First-principles data

γ-SnF2 in P41212
functional: HSE06 hybrid DFT
calculated band-gap energy: 4.22 eV

cubic Rh3H8 in #221
functional: linear response in PBEsol
λ: 0.72

tetragonal Cu3Cl4 in #121
functional: r2SCAN meta-GGA
volume per atom: 21.1 Å³/atom

CsBOS in R3m
functional: r2SCAN+rVV10
static relative permittivity: 8.0

tetragonal Ti2SiAs3 in #115
functional: DFT (PBEsol)
ρph(300 K) along the most conductive axis: 22.79 micro-ohm cm
ratio of the largest to the smallest principal resistivity: 5.80
phonon-limited electrical resistivity at 77 K from the Ziman formula: 4.02 micro-ohm cm
phonon-limited (1/ρ)(dρ/dT) at room temperature: 0.38 % per K
Drude relaxation time at room temperature: 13.0 fs
Drude plasma frequency ωp from PBEsol: 3.46 eV

hexagonal PdLiH in #187, element: Pd
functional: a learned potential, harmonic, on a structure that the potential relaxed and DFT didn't
minimum optical mode frequency at Γ from a machine-learning force field (MLFF, imaginary modes negative): 191 cm-1
ω_max(Γ) (MLIP, no LO-TO splitting): 1219 cm-1
lowest cell-doubling zone-boundary phonon frequency (MLIP, imaginary modes shown as negative): 47 cm-1
most negative phonon frequency (MLIP, 0 if no imaginary modes): 0 cm-1
phonon ω_max (MLIP): 1411 cm-1
average vibrational frequency calculated with a machine-learned force field: 492 cm-1

cubic TlF in #215
functional: rev-vdW-DF2
calculated band-gap energy: 2.37 eV

orthorhombic Ti9Sr7P4O16 in #38
functional: r2SCAN meta-GGA
magnetization M: 0.00 Bohr magnetons per atom

MoBe4C3 in R-3m
functional: r2SCAN meta-GGA
volume per atom: 7.6 Å³/atom

rhombohedral SnSr3S4 in #160
functional: an optimally tuned hybrid (PBE-based)
SR exact-exchange weight from optimal tuning: 30.5 %
mean-square spread of the Wannier orbital chosen for optimal tuning: 4.30 Å²

hexagonal Sc2C3N6 in #182
functional: r2SCAN meta-GGA
remark: without LO-TO splitting
top zone-centre optical mode: 2274 cm-1

tetragonal ReTlO4 in #88, element: O
functional: r2SCAN, with a core hole
mean O 1s core-level binding energy from core-hole calculations: 528.97 eV
largest O 1s core-level shift between any two sites: 0.00 eV

triclinic Ge2OF2 in #2
functional: r2SCAN+rVV10
E_f: -1.83 eV per atom

tetragonal MoTiZr2Sb2 in #115
functional: r2SCAN meta-GGA
volume per atom: 20.2 Å³/atom

YbZnGaH in P4/nmm
functional: DFT (PBEsol)
ρ(300 K) for 8 nm × 8 nm wire: 22.0 micro-ohm cm

rhombohedral TiHf2CS2 in #160
functional: r2SCAN meta-GGA
density: 8.94 g cm⁻³
cohesive energy: 6.68 eV per atom
total density of states (TDOS) at EF: 0.083 per eV per atom

rock-salt TlBr in #225
functional: r2SCAN meta-GGA
remark: without LO-TO splitting
top zone-centre optical mode: 56 cm-1
lab value: TlBr (Pm-3m): zone-centre TO phonon 43 cm⁻¹ (infrared reflectivity oscillator fit)

tetragonal Cu6PdLi in #139
functional: r2SCAN meta-GGA
density: 8.62 g cm⁻³
cohesive energy: 3.72 eV per atom
total density of states (TDOS) at EF: 0.287 per eV per atom

AgBi5Te8 in C2/m
functional: r2SCAN+rVV10
density: 7.62 g cm⁻³
formation energy with respect to competing phases: 31 meV atom⁻¹
cohesive energy: 2.78 eV per atom

Rb2ZrS4 in Pbca
functional: derived from perturbation theory for the dielectric response (r2SCAN)
greatest of the three principal refractive indices: 2.27
maximum principal value of the zirconium Born effective charge tensor: 6.10 e

cubic OsHfNaH6 in #216
functional: r2SCAN meta-GGA
maximum local magnetic moment: 0.28 μB
saturation magnetization: 0.12 T
magnitude of the spin polarisation P at the Fermi energy: 62 %
energy gain of the FM state over the most stable alternative spin configuration: 19.8 meV per magnetic atom

trigonal PdMg7Ca in #149
functional: r2SCAN meta-GGA
magnetization M: 0.00 Bohr magnetons per atom

monoclinic GaCa3N3 in #8
functional: r2SCAN meta-GGA
density: 3.63 g cm⁻³
cohesive energy: 4.26 eV per atom

monoclinic AsSCl in #14
functional: HSE06+D3
volume per atom: 23.9 Å³/atom